Simulation summary

crystal & space group & case & functional & specific surface energy [J m⁻²] \\
\hline
SrY$_2$Te$_4$ & I$\bar{4}$2d & (110) facet & r2SCAN+rVV10 & 0.58 \\